compound  space group  system  theory  remark  highest Γ-point phonon frequency [cm-1]
Hg3Mg3Se4Te2  P3m1  -  PBEsol  without LO-TO splitting  304
MgFe2B2 (magnesium iron boride)  I4/mmm  -  PBEsol  not the ground state; without LO-TO splitting  586
InScCl6 (indium scandium chloride)  C2  -  rev-vdW-DF2  without LO-TO splitting  315
As2TeZn  R3m  -  BEEF-vdW  without LO-TO splitting  238
FeCo3Ni4  Immm  -  EAM (force field)  without LO-TO splitting  316
L10 NiPd  P4/mmm  -  PBEsol  without LO-TO splitting  256
SrAgSn  P-6m2  -  MACE-MPA-0 (machine-learned potential)  without LO-TO splitting  127
Na2Se3Si  Cmc2_1  -  PBEsol  without LO-TO splitting  454
Hf3Zr2WN6  P3m1  -  PBEsol  without LO-TO splitting  641
ordered NaNbSe1.5S0.5  P3m1  -  r2SCAN  without LO-TO splitting  382
intermetallic FeRh2Al3  P4/mmm  -  PET-OMat-S (machine-learned potential)  without LO-TO splitting  380
intermetallic LaPd2Al2  P4/nmm  +1.5% equibiaxial strain in (001)  r2SCAN  without LO-TO splitting  306
ZnY  Pm-3m  on the lattice of MgY  PET-OMat-S (machine-learned potential)  without LO-TO splitting  90
intermetallic Ti2Ag3Al3  Pmmm  -  MACE-MPA-0 (machine-learned potential)  without LO-TO splitting  296
Be2HgZnS4  Cm  -  MACE-MPA-0 (machine-learned potential)  without LO-TO splitting  541
SnBi2PbO6 (tin bismuth lead oxide)  R3  -  MACE-MPA-0 (machine-learned potential)  without LO-TO splitting  560
AuOSY  Cmme  -  SevenNet-0 (machine-learned potential)  without LO-TO splitting  476
AgNa2Cl3 (silver sodium chloride)  P-3m1  -  PET-OMAD-S (machine-learned potential)  without LO-TO splitting  232
Sn6H12N3OP  R3m  -  rVV10  without LO-TO splitting  1873
Zr3AlSe (zirconium aluminum selenide)  Cmcm  -  PET-OMAD-S (machine-learned potential)  without LO-TO splitting  352
intermetallic Ti5Co  P4/mmm  -  PET-OMat-S (machine-learned potential)  without LO-TO splitting  282
Cu3GaS6 (copper gallium sulfide)  Cmmm  -  MACE-MPA-0 (machine-learned potential)  without LO-TO splitting  412
CrAlF6 (chromium aluminum fluoride)  R-3  -  MACE-MPA-0 (machine-learned potential)  without LO-TO splitting  641
intermetallic MoMnFeAl  F-43m  -  PBEsol  without LO-TO splitting  361